First-principles data

## monoclinic In6Sb3Te2Se (space group C2/m, monoclinic)
DFT (PBEsol) results
E_f: -0.19 eV per atom

## hexagonal Y3Sc3PtSi2 (space group P-62m, hexagonal)
vdW-DF3-opt2 results
E_f: -0.77 eV per atom

## CsAuCdTe2 (space group Cmme)
HSE06 hybrid DFT results
density: 6.054 g/cm^3
average nearest-neighbor distance ⟨d_NN⟩: 2.939 Å
lattice parameter along the a axis: 7.158 Å
lattice constant b: 15.14 Å
lattice parameter c: 7.062 Å
average distance from the Cd site to its 4 nearest neighbors: 2.883 Å

## tetragonal In7P2As2Sb3 (space group I-4m2, tetragonal)
r2SCAN meta-GGA results
lattice parameter along the a axis: 4.419 Å
lattice parameter c: 43.61 Å
density: 5.385 g/cm^3
average nearest-neighbor distance ⟨d_NN⟩: 2.674 Å